Calculated properties

compound; symmetry; case; functional; remark; result
tetragonal Fr2PoCl4Br2(101); I4/mmm; d_slab = 12.4 Å; HSE12; -; calculated direct band gap 4.324 eV
Y3MoO6; R-3; V substituting for Mo (site 2 of 2), 1 in 4; GGA-PBEsol; -; "M_tot per cell 11 μB; largest on-site spin moment 1.832 μB"
monoclinic NiCu2Sn4(010); C2/m; d_slab = 10.3 Å; GGA-PBEsol; -; γ_surf 0.9 J/m2
LaIrPdGa2; P4/nmm; -; PET-OMAD-S (machine-learned potential); doubtful: it relaxed to a cell whose proportions differ from the given one's by over 8%; lowest q = 0 optical phonon frequency ν_opt (minus sign if imaginary) 43.14 cm^-1
monoclinic Ag2Zn2TeO6(010); C2/m; d_slab = 9.2 Å; r2SCAN meta-GGA; -; E_vac − E_CBM 4.0 eV
orthorhombic ordered La2YSb0.5P1.5; Amm2; -; r2SCAN meta-GGA; -; "mean density of states in a window of roughly ±0.4 eV centred on E_F 0.726 states/eV per atom; ΔH_mix relative to La2YSb2 (P4/mbm) and La2YP2 (P4/mbm) 20.93 meV/atom"
orthorhombic Mn3Al3Si2Ge; Fmm2; -; SevenNet-0 (machine-learned potential); -; "modulus of rigidity (Hill average) 51.63 GPa; VRH-averaged elastic modulus E 139.6 GPa; highest zone-center phonon frequency of the computed cell 386.6 cm^-1; ΔH_mix relative to MnAlSi (I4mm) and MnAlGe (I4mm) 9.908 meV/atom; Poisson's ratio (Hill) 0.352; longitudinal sound velocity v_l (polycrystalline) 6.450 km s⁻¹"
monoclinic cadmium oxalate; P21/c; substitutional phosphorus impurity at the carbon site (PC), 1 out of 8; HISS; doubtful; calculated largest E_g near the Fermi energy 2.910 eV
monoclinic Ge2SnCl7F; Cm; -; rev-vdW-DF2; -; E_form -1.1 eV/atom
Fe3Si4; C2/m; -; HISS; -; total magnetic moment per atom 0.9 Bohr magnetons per atom
orthorhombic Rb2AgTaS4(010); Fddd; d_slab = 13.5 Å; HSE06 hybrid DFT; -; valence band maximum below the vacuum level 5.4 eV
hexagonal tantalum carbide; P63/mmc; neutral missing carbon atom (VC), supercell size: 36 atoms; r2SCAN meta-GGA; -; "mean outward relaxation of the nearest neighbours around the defect 0.068 Å; maximum atomic displacement in the host lattice 0.072 Å"
monoclinic CrPd2Au6(001); C2/m; d_slab = 6.1 Å; GGA-PBEsol; not the ground state; workfunction 5.3 eV
orthorhombic Ca2VO4; Pbam; -; r2SCAN+D3(BJ)-ATM; -; "directional harmonic mean hole mass ⟨1/m_h*⟩⁻¹ 2.816 m₀; largest on-site spin moment 0.851 μB"
orthorhombic ordered BaSn0.5Ge0.5; Amm2; -; DFT-LDA; without LO-TO splitting; highest optical phonon frequency at Γ 170 cm^-1
tetragonal CaCo4As2(001); P42/mnm; d_slab = 9.0 Å; HSE06 hybrid DFT; doubtful: it includes the strain energy of another functional's geometry; γ_surf 1.0 J/m2
trigonal Co3AuSn2; P-3m1; -; DFT-LDA; doubtful: it includes the strain energy of another functional's geometry; E_form 0.1 eV/atom
hexagonal CaLaPt4Sn2; P-6m2; substitutional lead impurity at the tin site (PbSn), 1 out of 8; optB86b-vdW; -; mean density of states in a window of roughly ±0.4 eV centred on E_F 0.507 states/eV per atom
tetragonal Ti4MnIr; P4/mmm; substitutional ruthenium impurity at the iridium site (RuIr), 1 out of 4; r2SCAN meta-GGA; -; substitution energy 0.5 eV
tetragonal Ti2Ge; P4/nmm; neutral missing titanium atom (VTi) (8-fold site), Ti-rich environment, 24 atoms per supercell; PET-OMat-S (machine-learned potential); -; E_form 1.3 eV
ordered Ba0.75Ca0.25; -; film with its surfaces parallel to the (110) planes, thickness of about 14 Å, with substitution of the outermost Ba by Eu; HSE06 hybrid DFT; doubtful: this k-mesh is coarse for a metal; workfunction 2.5 eV
monoclinic Co2Ag2Cu(001); C2/m; d_slab = 16.6 Å; HSE06 hybrid DFT; -; calculated energy band gap 0.0 eV
cubic RbK2P; Fm-3m; -; MS1; doubtful; directional harmonic mean hole mass ⟨1/m_h*⟩⁻¹ 1.249 m₀
tetragonal Co2PdNi2(110); I4/mmm; d_slab = 3.6 Å; r2SCAN meta-GGA; -; γ_surf 2.1 J/m2
tetragonal LaCu2GaGe(100); P4/nmm; d_slab = 6.3 Å; r2SCAN+SOC; doubtful: it includes the strain energy of another functional's geometry; γ_surf 1.4 J/m2
BaSi2-type barium digermanide; -; substitutional lanthanum impurity at the barium site (LaBa) (9-fold site), 1 out of 16; GGA-PBEsol; -; substitution energy 0.1 eV
monoclinic Ta2RuPt(001); C2/m; d_slab = 14.5 Å; AM05; -; workfunction 3.9 eV
hexagonal Y3NiCu2Al3(10-10); P-62m; d_slab = 6.0 Å; PET-OMat-S (machine-learned potential); -; γ_surf 1.2 J/m2
Mg3Ag2Ga9; C2/m; In substituting for Ag, 1 in 4; GGA-PBEsol; -; mean density of states in a window of roughly ±0.4 eV centred on E_F 0.334 states/eV per atom
tetragonal MgGa2GeN4(100); I-42m; d_slab = 11.4 Å; r2SCAN+SOC; doubtful: it includes the strain energy of another functional's geometry; γ_surf 3.3 J/m2
tetragonal TaMn4Al3; P4/mmm; -; r2SCAN+rVV10; -; total magnetic moment per atom 1.4 Bohr magnetons per atom
trigonal Mg3RhPt2; P-3m1; -; GGA-PBEsol; -; bulk modulus B_0 134 GPa